Task: estimate the r2SCAN+SOC result for SrAuSn (space group P4/nmm).
Answer: electronic density of states near the Fermi level (within about 0.2 eV) 0.547 states/eV per atom

Task: estimate the vdW-DF-cx result for AgCu$_2$SbTe$_4$ (space group I$\bar{4}$2m) ((110) biaxial strain, ε = -0.75%).
Answer: electronic density of states near the Fermi level (within about 0.2 eV) 0.229 states/eV per atom

Task: estimate the PBEsol result for ordered Cs$_{0.5}$Li$_{0.5}$I (space group Immm).
Answer: electron band mass 0.34 m_e

Task: estimate the PET-OMat-S (machine-learned potential) result for ZrNbAs (space group I4/mmm) (on the lattice of ZrNbSb) (remark: without LO-TO splitting).
Answer: maximum zone-center phonon frequency (no LO-TO splitting) 204 cm⁻¹